Computed values

[vdW-DF2] AsCuN2 (I-42d, tetragonal): atomic volume = 12.6 Å3/atom
[GGA-PBEsol] MgO4Ti2 (Cmcm, orthorhombic), -1.5% biaxial strain in the (001) plane: atomic volume = 9.5 Å3/atom
[mTASK] La2Sc3GaN6 (Pm): calculated VBM–CBM gap = 1.11 eV
[HSE] Br4Cs2I2S (I4/mmm, tetragonal) (remark: doubtful): directionally averaged hole effective mass (harmonic mean) = 1.511 m₀
[SevenNet-0 (machine-learned potential)] CaMn2O5 (Pmmn, orthorhombic), +3% uniaxial strain along [001], other dimensions held: elastic strain energy = 3.533 meV/atom, uniaxial stress σ (positive in tension) = 3.148 GPa
[MS2] ordered CdSe0.6Te0.4 (R-3m, rhombohedral) (remark: doubtful: it includes the strain energy of another functional's geometry): formation energy from the elements = -0.38 eV per atom
[HSE06+D3] Br3GeH4N (R3, rhombohedral), on the lattice of H4GeNCl3: average nearest-neighbor distance = 1.634 Å, average nearest-neighbor distance at the 2-coordinate Br site = 2.425 Å
[GGA-PBEsol] N-niobia, -1.5% biaxial strain in the (100) plane: electron effective mass = 0.65 m₀; vs lab value: unstrained Nb2O5 (phase not stated): electron mass 3 m_e (density-of-states)
[PET-OMAD-S (machine-learned potential)] AsIn6N5 (P31m, trigonal), -2.4% uniaxial strain along [11-20]: atomic volume = 17.0 Å3/atom
[r²SCAN] CuMnO2 (P-1, triclinic), +1% biaxial strain in the (001) plane: net magnetization = 0.00 μB/atom
[r²SCAN] Ag6GaZn (P-6m2, hexagonal): mass per unit volume = 9.731 g/cc, average nearest-neighbor distance = 2.845 Å, length of lattice vector a = 5.743 Å, unit-cell edge length c = 4.674 Å, average nearest-neighbor distance at the 12-coordinate Ag site = 2.870 Å
[GGA-PBEsol] CoPdS3 (R3c, rhombohedral): atomic volume = 15.3 Å3/atom